Calculated properties

formula & symmetry & measured & method & result \\
\hline
9R-barium metasilicate & - & BaSiO3 (orthorhombic, P212121): density 4.399 g/cm³ (298 K) & DFT-r2SCAN & density 5.98 g/cm³; energy above competing phases 256 meV/atom; cohesive energy 6.03 eV/atom \\
1T'-TaTe2 & C2/m & density 9.4 g/cm³ (monoclinic, 298 K) & vdW-DF3-opt2 & density 9.22 g/cm³; energy above competing phases -41 meV/atom; states at Fermi level 0.36 per eV per atom \\
CaZn5 & P6/mmm & - & DFT-r2SCAN & density 5.97 g/cm³; energy above competing phases -20 meV/atom; cohesive energy 1.83 eV/atom; states at Fermi level 0.31 per eV per atom \\
SrLu₂S₄ & Pnma & density 5.84 g/cm³ (CaFe2O4 type, X-ray density) & DFT-r2SCAN & density 5.72 g/cm³; energy above competing phases -49 meV/atom; cohesive energy 5.60 eV/atom \\
PtSnSe & P2₁3 & - & vdW-DF3-opt2 & density 10.30 g/cm³ \\
LiPrSb & P4/nmm & - & DFT-r2SCAN & density 5.87 g/cm³; energy above competing phases -35 meV/atom; states at Fermi level 0.48 per eV per atom \\
HfZrO & Pmn2₁ & - & DFT-r2SCAN & density 10.17 g/cm³; energy above competing phases 38 meV/atom; cohesive energy 6.89 eV/atom; states at Fermi level 0.30 per eV per atom \\
BaIn₂P₂ & P2₁/m & - & r2SCAN+rVV10 & density 5.24 g/cm³; energy above competing phases -15 meV/atom; cohesive energy 3.69 eV/atom \\